Calculated properties

According to PBEsol, Hf2Ge2SeS (P4mm) has a volume of 17.6 Å³ per atom.
According to r2SCAN+D3(BJ), AgLa2 (P4/mmm, #123) has a volume of 29.9 Å³ per atom.